Calculated properties

According to r2SCAN+rVV10, C on Se's site in As2Se3 (space group C2/m) (on the 4i site with 3 As neighbours at a mean 2.64 Å) has a distance between C and its nearest neighbor As in the 0 charge state of 2.00 angstrom, a Δr(C) from the lattice site, q = 0 of 1.49 angstrom, a distance between C and its nearest neighbor As in the -2 charge state of 1.84 angstrom, a Δr(C) from the lattice site, q = -2 of 0.66 angstrom, a distance between C and its nearest neighbor As in the -4 charge state of 1.99 angstrom and a Δr(C) from the lattice site, q = -4 of 0.75 angstrom.